Computed values

crystal, symmetry, theory, result
FeCo4SiB2, I4/mcm, r2SCAN, density ρ 7.42 g/cc; energy relative to the most stable decomposition products 119 meV atom⁻¹; atomization energy per atom 5.31 eV atom⁻¹; total DOS at the Fermi energy 0.45 per eV per atom
yttrium silver scandium oxide (YAg2ScO4), "Pbcm, orthorhombic", r2SCAN, formation enthalpy -2.5 eV atom⁻¹